LAK + Landauer transport gives tungsten at the symmetric [-111] tilt boundary Σ7 (321) of fcc copper (sitting substitutionally on Cu positions, solute excess counted as 1.05 solute atoms per nm²) (remark: the same calculation in r2SCAN missed its lab check on pure metals' clean boundaries; may not be converged) an excess specific resistance relative to the clean boundary of 0.242 fΩ m², a specific resistance of 0.405 fΩ m², an electron reflection coefficient R (mean) of 31.6 % and a Landauer G/A of 0.7813 ×10¹⁵ S/m².

PBEsol + Landauer transport predicts that the N-doped Σ19 (116)[1-10] symmetric tilt grain boundary of bcc W (interstitial, 3.23 solute atoms/nm²) (remark: the same calculation in r2SCAN missed its lab check on pure metals' clean boundaries; the functionals differ widely on the added resistance; may not be converged) has an excess specific resistance relative to the clean boundary of -0.080 fΩ m², a specific resistance of 1.10 fΩ m², an electron reflection coefficient R (mean) of 51.3 % and a Landauer G/A of 0.4667 ×10¹⁵ S/m².

PBEsol + Landauer transport gives the C54 TiSi2 (113) twin boundary with Ag substituting for Ti (1.4 solute atoms per nm², axes named a < b < c) (remark: the same calculation in r2SCAN missed its lab check on pure metals' clean boundaries; may not be converged) an excess specific resistance relative to the clean boundary of 0.35 fΩ m², a specific resistance of 2.01 fΩ m², an electron reflection coefficient R (mean) of 54.6 % and a Landauer G/A of 0.2724 ×10¹⁵ S/m².

PBEsol + Landauer transport gives Ru solute at the Σ9 (221)[1-10] STGB in fcc Ir (sitting substitutionally on Ir positions, solute excess counted as 4.51 solute atoms per nm²) (remark: the same calculation in r2SCAN missed its lab check on pure metals' clean boundaries; may not be converged) an excess specific resistance relative to the clean boundary of 0.047 fΩ m², a specific resistance of 0.657 fΩ m², an electron reflection coefficient R (mean) of 56.5 % and a Landauer G/A of 0.8597 ×10¹⁵ S/m².

PBEsol + Landauer transport predicts that Mo at the Σ3(112)[1-10] symmetric tilt GB in fcc Rh (sitting substitutionally on Rh positions, solute excess counted as 5.65 solute atoms per nm²) (remark: the same calculation in r2SCAN missed its lab check on pure metals' clean boundaries; the solute hardly binds there; the solute's site lies off the boundary plane; may not be converged) has an excess specific resistance relative to the clean boundary of 0.139 fΩ m², a specific resistance of 0.524 fΩ m², an electron reflection coefficient R (mean) of 54.6 % and a Landauer G/A of 1.042 ×10¹⁵ S/m².

LAK + Landauer transport predicts that W substituting for Al at the Σ5 (210)[001] symmetric tilt grain boundary in CsCl-type RuAl (2.51 solute atoms per nm²) (remark: the same calculation in r2SCAN missed its lab check on pure metals' clean boundaries; the solute hardly binds there; the solute's site lies off the boundary plane; may not be converged) has an excess specific resistance relative to the clean boundary of 0.63 fΩ m², a specific resistance of 2.58 fΩ m², an electron reflection coefficient R (mean) of 77.4 % and a Landauer G/A of 0.3005 ×10¹⁵ S/m².

PBEsol + Landauer transport gives the bcc Mo Σ3(110) twist GB with Sc solute (sitting substitutionally on Mo positions, solute excess counted as 2.37 solute atoms per nm²) (remark: the same calculation in r2SCAN missed its lab check on pure metals' clean boundaries; the solute hardly binds there; the solute's site lies off the boundary plane; the solute changed the boundary's structure; may not be converged) an excess specific resistance relative to the clean boundary of 0.19 fΩ m², a specific resistance of 0.930 fΩ m², an electron reflection coefficient R (mean) of 52.7 % and a Landauer G/A of 0.5665 ×10¹⁵ S/m².

PBEsol + Landauer transport gives zinc on the Sc sublattice at the Σ5 (310)[001] symmetric tilt grain boundary in L1₂-ordered Al3Sc (segregant areal density 1.89 nm^-2) (remark: the same calculation in r2SCAN missed its lab check on pure metals' clean boundaries; may not be converged) an excess specific resistance relative to the clean boundary of -0.14 fΩ m², a specific resistance of 1.62 fΩ m², an electron reflection coefficient R (mean) of 48.4 % and a Landauer G/A of 0.2998 ×10¹⁵ S/m².

PBEsol + Landauer transport gives Ni substituting for Al at the (211) twin boundary in θ-CuAl2 (2.71 solute atoms per nm²) (remark: the same calculation in r2SCAN missed its lab check on pure metals' clean boundaries; may include another fault beside the boundary; may not be converged) an excess specific resistance relative to the clean boundary of 0.144 fΩ m², a specific resistance of 1.01 fΩ m², an electron reflection coefficient R (mean) of 50.0 % and a Landauer G/A of 0.4940 ×10¹⁵ S/m².

PBEsol + Landauer transport predicts that Cu substituting for Ni at the (011) twin boundary in MnP-type NiSi (3.01 solute atoms per nm²) (remark: the same calculation in r2SCAN missed its lab check on pure metals' clean boundaries; may not be converged) has an excess specific resistance relative to the clean boundary of -0.080 fΩ m², a specific resistance of 1.70 fΩ m², an electron reflection coefficient R (mean) of 49.3 % and a Landauer G/A of 0.2891 ×10¹⁵ S/m².

r2SCAN + Landauer transport gives Si at the Σ19 (331)[1-10] symmetric tilt grain boundary in fcc Al (sitting substitutionally on Al positions, solute excess counted as 2.88 solute atoms per nm²) (remark: this method missed its lab check on pure metals' clean boundaries; may not be converged) an excess specific resistance relative to the clean boundary of 0.010 fΩ m², a specific resistance of 0.384 fΩ m², an electron reflection coefficient R (mean) of 34.5 % and a Landauer G/A of 0.8996 ×10¹⁵ S/m².

PBEsol + Landauer transport predicts that P substituting for Co at the Σ9 (221)[1-10] symmetric tilt grain boundary in fluorite CoSi2 (0.79 solute atoms per nm²) (remark: the same calculation in r2SCAN missed its lab check on pure metals' clean boundaries; the solute hardly binds there; the solute's site lies off the boundary plane; may not be converged) has an excess specific resistance relative to the clean boundary of 0.080 fΩ m², a specific resistance of 1.97 fΩ m², an electron reflection coefficient R (mean) of 61.8 % and a Landauer G/A of 0.3133 ×10¹⁵ S/m².

r2SCAN + Landauer transport gives molybdenum replacing aluminum at a Σ9 (221)/[1-10] symmetrical tilt grain boundary in NiAl with the CsCl structure (segregant areal density 1.35 nm^-2) (remark: this method missed its lab check on pure metals' clean boundaries; a lower structure may exist; may not be converged) an excess specific resistance relative to the clean boundary of 0.11 fΩ m², a specific resistance of 1.23 fΩ m², an electron reflection coefficient R (mean) of 56.6 % and a Landauer G/A of 0.4604 ×10¹⁵ S/m².

r2SCAN + Landauer transport gives Mg at the symmetric tilt GB in hcp Ru with boundary plane (11-22) and tilt axis [1-100] (sitting substitutionally on Ru positions, solute excess counted as 1.06 solute atoms per nm²) (remark: this method missed its lab check on pure metals' clean boundaries; may not be converged) an excess specific resistance relative to the clean boundary of 0.095 fΩ m², a specific resistance of 0.487 fΩ m², an electron reflection coefficient R (mean) of 45.0 % and a Landauer G/A of 0.9246 ×10¹⁵ S/m².